According to ωB97M-V//r2SCAN+rVV10, hexafluoroacetylacetone (enol) adsorbed on α-cristobalite SiO2(101) with 4.9 Si-CH3 per nm² (coverage 0.61 per nm², intact) (remark: not checked against measurements) has an electronic adsorption energy ΔE_ads, exothermic negative of -0.51 eV. According to RPBE-D3//r2SCAN+rVV10, HF adsorbed at a fluorinated α-Al₂O₃(0001) surface carrying 5.1 singly coordinated and 5.1 bridging F atoms per nm² (coverage 0.73 per nm², intact) (remark: not checked against measurements; a bond of the surface opens) has an electronic adsorption energy ΔE_ads, exothermic negative of -0.50 eV. At the HSE06-D3//r2SCAN+rVV10 level, acetone adsorbed on Si(100)-(2×1), with one OH and one H on each dimer, and every OH on the same side of the row (coverage 0.85 per nm², intact) (remark: not checked against measurements; at best metastable, as a reacted form is lower in r2SCAN+rVV10) shows an electronic adsorption energy ΔE_ads, exothermic negative of -0.72 eV. According to rev-vdW-DF2//r2SCAN+rVV10, BuSH adsorbed on fluorinated monoclinic HfO2(-111), with 18.3 F per nm² (coverage 0.76 per nm², intact) (remark: not checked against measurements; the surface is metastable, as it has a lower form; a bond of the surface opens) has an electronic adsorption energy ΔE_ads, exothermic negative of -0.84 eV.